Simulation summary

We ran r2SCAN on B on O's site in PbZrO3 (space group Pbam) (on the 4f site with 2 Zr neighbours at a mean 2.05 Å) (remark: this charge state isn't settled) and found that its B–Zr nearest-neighbour bond length for charge -5 is 2.34 angstrom and its displacement of B from the lattice site in charge state -5 is 0.12 angstrom.